DFT results

| Crystal | Space group | Functional | Result |
|---|---|---|---|
| Ir2Pt3 | R-3m, #166 | DFT (r2SCAN) | mean atomic volume 14.9 A^3/atom |
| 3R delafossite YCuO2 | - | hybrid DFT (HSE06) | formation enthalpy -2.53 eV per atom |